Task: estimate the r2SCAN result for CaLaRhPd (#38).
Answer: reflectance (450 nm) 51 %, reflectance (550 nm) 52 %, reflectance (633 nm) 52 % and reflectance (650 nm) 52 %

Task: estimate the r2SCAN+rVV10 result for CsNiNpSe3 (#11).
Answer: nearest neighbours (Ni–Se) 2.37 Å, nearest neighbours (Np–Se) 2.84 Å and nearest neighbours (Cs–Se) 3.60 Å

Task: estimate the r2SCAN result for La2Ni3Sn5 (#72).
Answer: nearest neighbours (Ni–Sn) 2.51 Å and nearest neighbours (La–Sn) 3.17 Å

Q: What does r2SCAN give for La3Rh7Zn2 (R-3m)?
A: The energy of formation is -0.67 eV/atom.

Q: What does r2SCAN give for B20 MnSi (P213)?
A: The interband ε2 (3 eV) is 12 and the interband ε2 (5 eV) is 10.

Q: What does r2SCAN give for post-aragonite SrCO3 (Pmmn)?
A: The hole mass (along c) is 1.1 m_e, the hole mass (along b) is 1.4 m_e and the hole mass (along a) is 14 m_e.

Task: estimate the r2SCAN+U result for BaFe2F8 (#5).
Answer: hole mass (at 2° from the normal to the ab plane) 8.3 m_e, hole mass (along b) 12 m_e and hole mass (at 2° from a) 30 m_e

Q: What does r2SCAN give for ZrNiPt2 (#123)?
A: The elastic constant (C11) is 327 GPa, the elastic constant (C12) is 169 GPa, the elastic constant (C13) is 168 GPa, the elastic constant (C33) is 338 GPa, the elastic constant (C44) is 113 GPa and the elastic constant (C66) is 131 GPa.

Q: What does r2SCAN+rVV10 give for Sr2RhAs (#38)?
A: The energy of formation is -0.81 eV/atom.

Q: What does r2SCAN give for V3Ni5Sb5 (#5)?
A: The distance to the next valence band is 0.20 eV.

Task: estimate the r2SCAN result for SnGeSiO6 (#149).
Answer: electrons per atom (filled shells, Ge 4p) 0.9, band centre from the valence band top (filled shells, Ge 4p) -4.66 eV, electrons per atom (filled shells, Si 3p) 0.8, band centre from the valence band top (filled shells, Si 3p) -4.85 eV, electrons per atom (filled shells, O 2p) 5.0 and band centre from the valence band top (filled shells, O 2p) -2.92 eV

Q: What does r2SCAN give for Y4Al3 (#191)?
A: The volume is 24.5 Å³/atom.

Q: What does r2SCAN give for LiCeOTe (P4/nmm)?
A: The mean Bader basin volume (Li) is 3.8 Å³, the mean Bader basin volume (Ce) is 19.8 Å³, the mean Bader basin volume (O) is 13.5 Å³ and the mean Bader basin volume (Te) is 47.7 Å³.

Q: What does r2SCAN give for Sr6Zn2Bi (#71)?
A: The states at the Fermi level per eV per atom of its element (Sr 4d) is 0.58, the states at the Fermi level per eV per atom of its element (Zn 3d) is 0.004, the states at the Fermi level per eV per atom of its element (Bi 6s) is 0.020 and the states at the Fermi level per eV per atom of its element (Bi 6p) is 0.15.

Task: estimate the r2SCAN+U result for Ra2CeTaO6 (#12).
Answer: nearest neighbours (Ta–O) 2.00 Å, nearest neighbours (Ce–O) 2.36 Å and nearest neighbours (Ra–O) 2.92 Å

Task: estimate the r2SCAN+U+rVV10 result for C6H12CaCoO12 (#15).
Answer: energy of formation -1.17 eV/atom

Task: estimate the r2SCAN result for Sc2CuAl3 (R-3m).
Answer: width of hyperbolic range 0.00 eV and mean interband ε2 from 800 to 2500 nm 30

Q: What does HSE06 give for Sn5As4Se (#12)?
A: The calculated band gap is 0.00 eV.

Task: estimate the r2SCAN+U result for MgNiCo3O8 (#166).
Answer: site moments (Ni) -1.66 μB and site moments (Co) 1.03 μB

Q: What does r2SCAN give for Zr2TiIr9 (#123)?
A: The volume is 15.1 Å³/atom.

Task: estimate the r2SCAN+rVV10 result for Co2RuTa4Se12 (C2/m).
Answer: nearest neighbours (Co–Se) 2.36 Å, nearest neighbours (Ru–Se) 2.44 Å and nearest neighbours (Ta–Se) 2.52 Å

Task: estimate the r2SCAN result for CaTi4S8 (#166).
Answer: resistivity times mean free path along worst axis 51.7 ×10⁻¹⁶ Ω m² and spin polarisation of current 16 %

Task: estimate the HSE06 result for SrPt2SnGe (P4/nmm).
Answer: calculated band gap 0.00 eV

Q: What does r2SCAN+U give for Ca2CoPtO6 (#2)?
A: The bulk over shear modulus is 3.29, the longitudinal sound speed is 6.11 km/s, the transverse sound speed is 2.84 km/s, the mean sound speed is 3.20 km/s, the Debye temperature is 424 K and the minimum lattice thermal conductivity is 1.3 W/(m K).